Simulation summary

amorphous SiO2, one HF molecule, at one cell's bottleneck, in a ring of 10 Si and 10 O atoms, centred 2.52 Å from the nearest atom of the undisturbed glass, closest contact H to O 2.42 Å | transition-state theory on r2SCAN+rVV10 (remark: not checked against measurements; a learned potential made the glass; a lower path may be missing; uncertain by an order of magnitude or more; a real film may be far more permeable) | log₁₀ gas permeability in mol·m/(m²·s·Pa), that cell, dilute limit, 200 °C: -11.0 | log₁₀ gas permeability in mol·m/(m²·s·Pa), that cell, dilute limit, 400 °C: -11.6 | log₁₀ gas permeability in mol·m/(m²·s·Pa), that cell, dilute limit, 900 °C: -12.0